Simulation summary

Task: estimate the r²SCAN + T-matrix and Boltzmann transport result for interstitial F in 4H-SiC [P63mc] (4H polytype, charge -1, no free-carrier scattering, 1e20 defects/cm³, averaged over directions) (remark: this method missed its lab check on dopants that give free carriers; the defect's scattering is probably a little low).
Answer: relative reduction in κph (300 K) 31 % and increase in inverse thermal conductivity at 300 K 1.0 m K/kW

Q: What does PBEsol (partly with r²SCAN force constants) + T-matrix and Boltzmann transport give for a F dopant on an As site (FAs) in indium monoarsenide (uncharged, F shifted off its lattice site, akin to an interstitial next to a vacancy, 1E20 defects per cm³) (remark: the same calculation in r2SCAN missed its lab check; the host's gap nearly or wholly closes in this functional; rough, as an atom is too loosely held to be harmonic)?
A: The relative reduction in κph (300 K) is 64 % and the increase in inverse thermal conductivity at 300 K is 84 m K/kW.

Task: estimate the PBEsol (partly with r²SCAN force constants) + T-matrix and Boltzmann transport result for an O interstitial (O_{i}) in aluminium arsenide (defect charge -2, concentration 1e20 cm⁻³, carrier-phonon scattering not included) (remark: the same calculation in r2SCAN missed its lab check on dopants that give free carriers; the defect's scattering is probably a little low).
Answer: relative reduction in κph (300 K) 59 % and increase in inverse thermal conductivity at 300 K 20 m K/kW

Task: estimate the r²SCAN + T-matrix and Boltzmann transport result for V_N in aluminium nitride (defects of charge +3 at 1×10²⁰ cm⁻³, no scattering by free electrons or holes, mean over crystal directions) (remark: this method missed its lab check on dopants that give free carriers; the defect's scattering is probably a little low; a lower structure may have been missed; this charge state may not be the stable one).
Answer: relative reduction in κph (300 K) 59 % and increase in inverse thermal conductivity at 300 K 4.2 m K/kW

Task: estimate the PBEsol (partly with r²SCAN force constants) + T-matrix and Boltzmann transport result for V_Al in aluminium antimonide (defect charge -3, concentration 1e20 cm⁻³, carrier-phonon scattering not included) (remark: the same calculation in r2SCAN missed its lab check on dopants that give free carriers; the defect's scattering is probably a little low; the change in the bonds probably reaches beyond the atoms calculated; from a small supercell, whose images affect the defect strongly; a lower structure may have been missed; this charge state may not be the stable one).
Answer: relative reduction in κph (300 K) 64 % and increase in inverse thermal conductivity at 300 K 43 m K/kW

Q: What does HSE06 (partly with r²SCAN force constants) + T-matrix and Boltzmann transport give for a Ge dopant on an As site (GeAs) in gallium monoarsenide (defect charge -1, concentration 1e20 cm⁻³, carrier-phonon scattering not included) (remark: the same calculation in r2SCAN missed its lab check on dopants that give free carriers; the defect's scattering is probably a little low; the change in the bonds probably reaches beyond the atoms calculated)?
A: The relative reduction in κph (300 K) is 6.8 % and the increase in inverse thermal conductivity at 300 K is 1.6 m K/kW.

Q: What does r²SCAN + T-matrix and Boltzmann transport give for Sc on Si's site in diamond cubic Si [Fd-3m] (charge +1, Sc relaxed off the site, no free-carrier scattering, 1e20 defects/cm³) (remark: this method missed its lab check on dopants that give free carriers; rough, as its electronic state depends on the k-points; rough, as an atom is too loosely held to be harmonic; sensitive to a small gap between the defect's levels)?
A: The relative reduction in κph (300 K) is 67 % and the increase in inverse thermal conductivity at 300 K is 12 m K/kW.

Task: estimate the r²SCAN + T-matrix and Boltzmann transport result for a Co dopant on a Ga site (CoGa) in IGZO [R3m, rhombohedral] (ordered model, q = 0, 2 unpaired e⁻, defect density 1e20 cm⁻³, orientational average) (remark: this method missed its lab check; leaves out scattering by the defect's spin or reorientation; the real, disordered material conducts heat much less well; probably a little high, from the phonon mesh).
Answer: relative reduction in κph (300 K) 1.9 % and increase in inverse thermal conductivity at 300 K 0.78 m K/kW

Task: estimate the r²SCAN + T-matrix and Boltzmann transport result for a P dopant on a Ga site (PGa) in alpha-gallium sesquioxide [R-3c, rhombohedral] (defects of charge +2 at 1×10²⁰ cm⁻³, no scattering by free electrons or holes, mean over crystal directions) (remark: this method missed its lab check on dopants that give free carriers; the defect's scattering is probably a little low).
Answer: relative reduction in κph (300 K) 8.4 % and increase in inverse thermal conductivity at 300 K 5.6 m K/kW

Task: estimate the r²SCAN + T-matrix and Boltzmann transport result for interstitial P in zinc-blende GeSi [F-43m] (ordered model, charge +1, no free-carrier scattering, 1e20 defects/cm³) (remark: this method missed its lab check on dopants that give free carriers; the real, disordered material conducts heat much less well; rough, as an atom is too loosely held to be harmonic).
Answer: relative reduction in κph (300 K) 59 % and increase in inverse thermal conductivity at 300 K 11 m K/kW

Task: estimate the HSE06 (partly with r²SCAN force constants) + T-matrix and Boltzmann transport result for interstitial Au in diamond-cubic Ge [Fd-3m] (charge +1, no free-carrier scattering, 1e20 defects/cm³) (remark: the same calculation in r2SCAN missed its lab check on dopants that give free carriers; rough, as an atom is too loosely held to be harmonic).
Answer: relative reduction in κph (300 K) 59 % and increase in inverse thermal conductivity at 300 K 22 m K/kW

Q: What does PBEsol (partly with r²SCAN force constants) + T-matrix and Boltzmann transport give for interstitial H in wurtzite ZnO [P63mc] (charge +1, no free-carrier scattering, 1e20 defects/cm³, averaged over directions) (remark: the same calculation in r2SCAN missed its lab check on dopants that give free carriers; the defect's scattering is probably a little low; rough, as an atom is too loosely held to be harmonic)?
A: The relative reduction in κph (300 K) is 40 % and the increase in inverse thermal conductivity at 300 K is 15 m K/kW.

Task: estimate the r²SCAN + T-matrix and Boltzmann transport result for Se on As's site in cubic BAs [F-43m] (charge +1, no free-carrier scattering, 1e20 defects/cm³) (remark: this method missed its lab check on dopants that give free carriers).
Answer: relative reduction in κph (300 K) 52 % and increase in inverse thermal conductivity at 300 K 0.73 m K/kW

Q: What does HSE06 (partly with r²SCAN force constants) + T-matrix and Boltzmann transport give for an As dopant on an Al site (AsAl) in sapphire (aluminum(III) oxide) (off-centre As configuration, q = -2, n_def = 1 × 10^20 cm^-3, phonon–electron scattering omitted, directional avg.) (remark: the same calculation in r2SCAN missed its lab check on dopants that give free carriers; the defect's scattering is probably a little low)?
A: The relative reduction in κph (300 K) is 35 % and the increase in inverse thermal conductivity at 300 K is 15 m K/kW.

Task: estimate the PBEsol (partly with r²SCAN force constants) + T-matrix and Boltzmann transport result for V_Zr in monoclinic zirconium(IV) oxide [P21/c, monoclinic] (defects of charge -4 at 1×10²⁰ cm⁻³, no scattering by free electrons or holes, mean over crystal directions) (remark: the same calculation in r2SCAN missed its lab check on dopants that give free carriers; the defect's scattering is probably a little low; the change in the bonds probably reaches beyond the atoms calculated; the host's anharmonic force constants fit less well than usual; a lower structure may have been missed; this charge state may not be the stable one).
Answer: relative reduction in κph (300 K) 35 % and increase in inverse thermal conductivity at 300 K 49 m K/kW

Task: estimate the r²SCAN + T-matrix and Boltzmann transport result for Sr at a substitutional site (SrC) in cubic diamond (carbon) (q = -1, 1 unpaired spin, defect density 1e20 cm⁻³, without phonon-carrier scattering) (remark: this method missed its lab check on dopants that give free carriers; leaves out scattering by the defect's spin or reorientation; its structure depends on the supercell's size).
Answer: relative reduction in κph (300 K) 84 % and increase in inverse thermal conductivity at 300 K 2.3 m K/kW